27R-carborundum [R3m, no. 160], (0001) plane strained biaxially by +1% / DFT-PBEsol / hole mass (harmonic mean over directions) 0.619 m_e / energy relative to the unstrained cell 3.724 meV/atom / mean in-plane stress, positive in tension 5.732 GPa [measured: unstrained SiC (4H, P63mc): hole mass = 1 m_e (300 K)]
ordered SnSe₀.₂₅S₁.₇₅, atomically thin sheet / HSE06@PBE / calculated smallest direct gap 2.212 eV
InAuO [Cmme], -3% biaxial strain in the (100) plane / rSCAN / density of states within about 0.2 eV of the Fermi level 0.072 states/eV per atom
bismuth antimonate (BiSbO₄) [Cmmm, no. 65], (001) plane strained biaxially by -0.8% / MACE-MPA-0 (machine-learned potential) / energy relative to the unstrained cell 1.437 meV/atom / mean in-plane stress, positive in tension -1.964 GPa
TiO2 [Fd-3m], -0.8% uniaxial strain along [001] / DFT-PBE / lowest optical phonon at the zone centre (negative if imaginary) 24.40 cm⁻¹ / mean electronic relative permittivity 3.224 / long-wavelength refractive index (mean over directions) 1.795 / birefringence (extraordinary less ordinary index) -0.011 [measured: unstrained TiO2 (orthorhombic): refractive index = 2.586 (293 K); unstrained TiO2 (rutile, P42/mnm): electronic permittivity = 7.3 (square of refractive index), size of the birefringence = 0.287 (mean value)]
WZ indium(III) phosphide, +4.5% uniaxial strain parallel to [0001] / PET-OMat-S (machine-learned potential) / lowest optical phonon at the zone centre (negative if imaginary) 55.96 cm⁻¹
Sc₃TaO₇ [C222₁, no. 20], (001) plane strained biaxially by -2% / DFT-PBE / hole mass (harmonic mean over directions) 1.951 m_e / energy relative to the unstrained cell 8.291 meV/atom / mean in-plane stress, positive in tension -5.319 GPa
beta-tantalum metal [P4₂/mnm, no. 136], -3% axial strain along [001] at fixed cross-section / DFT-PBEsol / density of states within about 0.4 eV of the Fermi level 0.836 states/eV per atom / energy relative to the unstrained cell 18.19 meV/atom / uniaxial stress, positive in tension -10.45 GPa
Cd2SeTe [P4/mmm] / PET-OMat-S (machine-learned potential) / formation energy -0.35 eV per atom
Ge7S3Se4 [R3m], R3m order with 29% unlike pairs / DFT (r2SCAN) / hole mass (harmonic mean over directions) 0.092 m_e
silver(I) chloride (AgCl) [P6₃mc, no. 186] / GFN1-xTB (tight binding) / energy relative to the rocksalt structure -41.15 meV/atom
CuSnO₂ [Imma, no. 74], in the unit cell of CdSnO₂ / PBE+D3(BJ) / net magnetic moment 0.25 μB per atom
NiCoIn [P6₃/mmc, no. 194], P = 4 GPa / DFT-PBE (remark: doubtful) / net magnetic moment 0.29 μB per atom
AlB₂As₃ [P6̄m2, no. 187] / DFT (LDA) / formation energy 0.28 eV per atom
MoCoSi₄ [R3̄m, no. 166] / DFT (LDA) / density of states within about 0.2 eV of the Fermi level 0.419 states/eV per atom
Ba₂BiTaO₆ [P2₁/c, no. 14] / vdW-DF-C09 / formation energy -2.72 eV per atom
MoSiC2 [P63mc], +2% biaxial strain in the (0001) plane / DFT (LDA) (remark: doubtful: the average over energy may be far from the value at the Fermi level itself, and can even change the other way) / density of states within about 0.2 eV of the Fermi level 0.351 states/eV per atom
ordered Ga₀.₅Al₀.₅N [P3m1, no. 156], (0001) plane strained biaxially by +1.5% / DFT-PBE / lattice constant a 3.220 Å / lattice constant c 5.110 Å / density 4.512 g/cm³ / mean distance to the nearest neighbour 1.934 Å / shortest distance from Al to its first shell of neighbours 1.913 Å / longest distance from Al to its first shell of neighbours 1.941 Å
C₅SiN₈ [I4̄, no. 82] / PBE0@PBE / calculated band gap 4.95 eV
YCdInO₄ [R3m, no. 160] / SevenNet-0 (machine-learned potential) / formation energy -2.03 eV per atom
ScYN₂ [P4/mmm, no. 123] / PET-OMat-S (machine-learned potential) (remark: without LO-TO splitting) / highest zone-center phonon frequency 507 cm⁻¹
HfSSe [R3m, no. 160] / DFT-PBEsol / calculated band gap 0.16 eV
WSi₂O₆ [C222, no. 21] / DFT-PBE (remark: doubtful: the gap is so narrow that the bands may be inverted) / hole mass (harmonic mean over directions) 1.308 m_e
zirconium(IV) selenide (ZrSe₂), atomically thin sheet, in the unit cell of PtSe₂ / DFT-PBEsol / mean distance to the nearest neighbour 2.667 Å / height between the outermost atoms 3.193 Å / mean distance from the Zr site to its 6 nearest neighbours 2.667 Å
ordered CsCl₀.₅Br₀.₅ [P4/mmm, no. 123], (001) plane strained biaxially by +3.6% / DFT (r2SCAN) (remark: without LO-TO splitting) / highest zone-center phonon frequency 119 cm⁻¹
GeSi₅ [P3m1, no. 156], -2% uniaxial strain parallel to [0001] / DFT (LDA) / calculated band gap 0.31 eV
SbB2N3 [Cmc21] / SevenNet-l3i5 (machine-learned potential) / volume 9.9 Å³ per atom
WPtSe₄ [P3m1, no. 156] / hybrid DFT (HSE06) / calculated band gap 0.00 eV
ScInGa₂O₆ [P3̄m1, no. 164], (0001) plane strained biaxially by +1% / PET-MAD-S 1.6 (machine-learned potential) / energy relative to the unstrained cell 2.112 meV/atom / mean in-plane stress, positive in tension 3.015 GPa
AgNiAl2 [P-6m2] / DFT-PBE / density 6.199 g/cm³ / mean distance to the nearest neighbour 2.555 Å / lattice constant a 2.884 Å / lattice constant c 8.202 Å / mean distance from the Ni site to its 12 nearest neighbours 2.674 Å
Si₁₅C [Amm2, no. 38], in the unit cell of Ge₁₅C / DFT-PBE (remark: doubtful: the gap is so narrow that the bands may be crossed or inverted) / calculated smallest direct gap 0.302 eV
Sn₂Si₄C₃Ge₃ [P3m1, no. 156] / DFT (LDA) / density of states within about 0.4 eV of the Fermi level 0.198 states/eV per atom